hydroxylated monoclinic HfO2(-111), with 2.3 terminal OH and 2.3 bridging OH per nm², reaction O-AlEt2* + H2O → O-AlEt(OH)* + C2H6 (co-reactant's ligand exchange; following O-H* + AlEt3 → O-AlEt2* + C2H6; the grafted Al is bonded to one O and one OH of the surface), 1.31 nm² cell; transition-state theory on RPBE//r2SCAN+rVV10 (remark: r2SCAN+rVV10 missed its lab check on barriers; a higher saddle may lie on the way; the barrier may be largely the molecule's release from another site); log10 of the rate of crossing the barrier in s⁻¹ (from the gas at 1 Torr, per free site, 300 °C): 2.3; log10 of the rate of crossing the barrier in s⁻¹ (from the gas at 1 Torr, per free site, 400 °C): 2.2; log10 of the rate constant of crossing the barrier in s⁻¹ (from the adsorbed state, 100 °C): 4.0; log10 of the rate constant of crossing the barrier in s⁻¹ (from the adsorbed state, 200 °C): 5.9; log10 of the rate constant of crossing the barrier in s⁻¹ (from the adsorbed state, 300 °C): 7.1; log10 of the rate constant of crossing the barrier in s⁻¹ (from the adsorbed state, 400 °C): 7.9